Sr3MgGe2 (space group Pn-3m)
functional: r²SCAN
remark: doubtful: the cell and its end members may not have kept one structure
ΔH_mix relative to Mg2Ge (Fm-3m) and Sr2Ge (Fm-3m): 107.8 meV/atom